Computed values

| formula | system | functional | remark | result |
|---|---|---|---|---|
| gas-phase ion-pair formation e⁻ + α-terpinene → C7H9⁻ (SMILES CC1=CC=[C]CC1) + iPr⁺ + e⁻ | parent molecule: 1-isopropyl-4-methyl-1,3-cyclohexadiene | B2GP-PLYP-D3(BJ)//ωB97X-D3(BJ) | not checked against measurements | thermochemical threshold energy at 0 K 10.66 eV |
| aqueous cleavage of the Si-O bond of Si(CH3)3-OSi(OH)3 (a cluster model of a silylated oxide or low-k film) by F⁻ with NH4⁺ | explicit solvation by 3 extra waters, 1 molar etchant in preassociated form, associative channel | r²SCAN-D4/SMD//B3LYP-D4 | this method missed its lab check; the change with temperature is unreliable | log10 of the Eyring rate per bond in s⁻¹ (80 °C, 1 mol/L of preassociated etchant) -1.6 |
| amorphous SiO₂ surface bearing 4.1 OH groups per nm² | reaction MoCl5 → MoCl4* + Cl*, 1.45 nm² supercell, gas pressure 10 Pa | transition-state theory on optB88-vdW//r²SCAN+rVV10 | r2SCAN+rVV10 missed its lab check on sticking probabilities; one patch of a glass that a learned potential made; the slab has a lower form; with estimated vibrations | log10 of the rate constant of the reaction from the adsorbed state in s⁻¹ (250 °C) -15.4 |
| layer of adsorbed CH₃CH(CH₂)CH₃ on aluminum-terminated Al₃Ta (110) | surface cell area 1.4 nm² | RPBE//rev-vdW-DF2 | not checked against measurements | mean formation energy per adsorbate (0.7 per nm², against CH4(g) and H2(g)) 3.22 eV; mean formation energy per adsorbate (1.4 per nm², against CH4(g) and H2(g)) 3.18 eV; mean formation energy per adsorbate (2.2 per nm², against CH4(g) and H2(g)) 3.25 eV; mean formation energy per adsorbate (2.9 per nm², against CH4(g) and H2(g)) 3.26 eV; mean formation energy per adsorbate (3.6 per nm², against CH4(g) and H2(g)) 3.37 eV; mean formation energy per adsorbate (4.3 per nm², against CH4(g) and H2(g)) 3.55 eV |
| low-density a-InGaZnO₄ (ρ = 4.75 g/cm³) | O atom (bonded to 1 In, 1 Ga and 1 Zn; 3.13 Å from the defect) at an O vacancy (charge 0; the missing O was bonded to 1 In, 1 Ga and 1 Zn; nearest metals In at 1.6 Å, Ga at 1.7 Å, Zn at 1.8 Å, In at 3.7 Å and Zn at 4.0 Å) | DFT-r2SCAN | such values missed their lab check; a learned potential made the glass | quadrupole coupling C_Q of ¹⁷O 4.75 MHz; field-gradient asymmetry η 0.66 |
| SiO₂ on biaxially strained Si₀.₇₅Ge₀.₂₅(001) (in-plane lattice constant of Si) | Si dangling bond (backed by two Si and one Ge, a centre of the Pb family) near the interface, 0.9 Å into the Si0.75Ge0.25 from interface 1, total charge +1, reaction: Si-H + H in a bond of the channel → bare Si + H2 | r²SCAN + harmonic transition-state theory | one path at one site in one model; a lower spin state wasn't relaxed; only H's modes are counted; no tunnelling; the same calculation in HSE06 missed its lab check | kinetic isotope effect on the reverse rate, hydrogen over deuterium (at 125 °C) 2.6; kinetic isotope effect on the reverse rate, hydrogen over deuterium (at 400 °C) 2.2 |
| bare W(110) | MoO2Cl2 adsorbed on a full inhibitor layer of aniline (bound by aniline → C6H6N* + ½ H2; 2.0 per nm²), 1.48 nm² cell | transition-state theory on optB88-vdW//r²SCAN+rVV10 | not checked against measurements; with estimated vibrations | Arrhenius activation energy of molecular desorption (400 °C) 3.93 eV; log10 of the rate constant of molecular desorption in s⁻¹ (250 °C) -19.9; log10 of the rate constant of molecular desorption in s⁻¹ (400 °C) -11.4; log10 of the rate constant of molecular desorption in s⁻¹ (550 °C) -6.1 |
| a free-standing (001) film of 3 cation layers cut from polar orthorhombic (Pca21) HfO2 | polar axis c, with 1 × (F⁻ added on the positive face and O replaced by F on the negative face) per 26 Å² cell | r²SCAN+rVV10 | not checked against measurements | mean bond length of F bound to 2 cations (at the polarization's negative face) 2.13 Å; mean Bader charge of F bound to 2 cations (at the polarization's negative face) -0.76 e; mean bond length of O bound to 2 cations (at the polarization's negative face) 1.98 Å; mean Bader charge of O bound to 2 cations (at the polarization's negative face) -1.20 e; mean bond length of O bound to 3 cations (at the polarization's negative face) 2.16 Å; mean Bader charge of O bound to 3 cations (at the polarization's negative face) -1.34 e |
| amorphous In-Ga-Zn oxide (In:Ga:Zn = 1:3:2) | Ga atom (bonded to 4 O at 1.82 to 1.86 Å) (the lower in coupling of 2 such), defect-free, quenched sample 2 | DFT-r2SCAN | such values missed their lab check; a learned potential made the glass | quadrupole coupling C_Q of ⁷¹Ga -13.3 MHz; field-gradient asymmetry η 0.43 |
| hexagonal wurtzite Al₀.₆₇Sc₀.₃₃N with a cation-site Hf fraction of 4.17% and an anion-site C fraction of 4.17% | stress-free, Al₃₀Sc₁₆Hf₂C₂N₄₆ SQS supercell, one configuration | DFT-r2SCAN | - | longitudinal sound speed along c at open circuit 8.20 km/s |
| W/o-Hf₀.₅Zr₀.₅O₂/W stack in short circuit ((001)-oriented Pca2_1 film, (110)-oriented metal) | 8 cation planes thick, ordered alloy, bcc W strained to fit the film, single domain, polarization counted from cubic fluorite, with Si in place of all the outermost cations at its top interface | r²SCAN+rVV10 | not checked against measurements; an interface reacted; such voltages were far off in lab checks, mostly with the wrong sign | built-in voltage (top electron barrier minus bottom, at zero displacement field) -0.29 V |
| H/Si(001)-(2×1) with ε∥ = −1.5% | reaction H* + H* → H2(g) (recombinative desorption) at the two atoms of one dimer (Si-H and Si-H), 2.29 nm² surface cell | transition-state theory on HSE06-D3(BJ)//r²SCAN+rVV10 | r2SCAN+rVV10 missed its lab check on barriers | log10 of the rate constant of crossing the barrier in s⁻¹ (400 °C) -6.0; log10 of the rate constant of crossing the barrier in s⁻¹ (600 °C) -1.5; log10 of the rate constant of crossing the barrier in s⁻¹ (800 °C) 1.3; log10 of the rate constant of crossing the barrier in s⁻¹ (1000 °C) 3.2 |